First-principles data

Crystal	Space group	Method	Result
CrB-type MnB	-	DFT-r2SCAN	pressure shift rate of the highest-frequency vibrational mode 3.7 cm-1/GPa; Grüneisen parameter of the highest-frequency mode 1.25; bulk modulus B 249 GPa
SrCa8As6	R-3	DFT-HSE06	electronic part of the relative permittivity (ε_el) 6.61; refractive index (RI) 2.57; birefringence Δn 0.094; reflectance R (hν < E_g) 0.194; α_el 67.2 Å³ per formula unit